Calculated properties

Crystal; Space group; Theory; Elastic modulus C13 [GPa]; Elastic modulus C33 [GPa]; Elastic modulus C44 [GPa]; max. atomic spin moment ms [Bohr magnetons]; Poisson's ratio from the Hill-averaged bulk and shear moduli; Speed of sound (longitudinal, polycrystalline) [km s⁻¹]
Mn2Fe3GaS8; R-3m; DFT (PBEsol); 60.26; 143.7; 33.21; 3.444; 0.318; 5.373